Computed values

The (11-20) surface of CrMoCN (P3m1) (4.2 Å film) was studied in GGA-PBE (remark: doubtful), where its density of states within about 0.2 eV of the Fermi energy equals 0.628 states/eV per atom.
AlIn3C2O2 (No. 156) was studied in GGA-PBEsol, where its density of states within about 0.4 eV of the Fermi energy equals 0.172 states/eV per atom.
A neutral silicon vacancy defect (Vac(Si)) (site 2 of 2) in GeSi3O8 (No. 12) (supercell of 36 atoms) was studied in GGA-PBEsol (remark: doubtful: the moment doesn't fit the electron count, so bands are partly filled on this k-mesh), where its total spin moment per cell equals 3.165 μB and its largest atomic spin magnetic moment equals 0.316 μB.
A bismuth substitutional on antimony (Bi(Sb)) (site 2 of 2) in a sheet of GeSb2Se4 (1 of 8 replaced) was studied in vdW-DF-cx (remark: doubtful), where its ionization energy equals 5.77 eV.
Within PBE+D3(BJ), InSbTe3 (No. 160) is found to have a unit-cell edge length a of 4.276 Å and a c of 29.17 Å.
The (110) surface plane of NbP (No. 109) (d_slab = 4.7 Å) was studied in PW91, where its workfunction equals 4.64 eV.
Within SevenNet-0 (machine-learned potential), the (11-20) surface plane of Pb2SSe (No. 166) (d_slab = 6.5 Å) is found to have a surface formation energy of 0.45 J/m².
Within DFT-LDA, PbZnTe2 (No. 186) (remark: without LO-TO splitting) is found to have a highest optical phonon frequency at Γ of 215 cm-1.
Within PBE0+D3(BJ)-ATM, a (110) film of CsCl (about 14 Å thick, with Br for the outermost Cl) is found to have a theoretical min. direct gap of 5.796 eV.
Within SCC-DFTB (tight binding), the (10-11) surface of Ag (R-3m) (4.9 Å film) is found to have a surface formation energy of 1.04 J/m². When Ag (Fm-3m) is measured, the mean surface energy is 1.1 J/m².
Within PET-MAD-S 1.6+D3(BJ) (machine-learned potential), the (100) surface plane of theta-Al2O3 (d_slab = 17.3 Å) is found to have a surface formation energy of 1.01 J/m². Measurements on Al2O3 (phase not stated) find a mean surface energy of 0.9 J/m².
The (001) surface plane of Rb2CaH4 (No. 139) (d_slab = 7.3 Å) was studied in GGA-PBEsol, where its film thickness (nucleus to nucleus) equals 4.564 Å and its closest atom–atom distance equals 2.220 Å.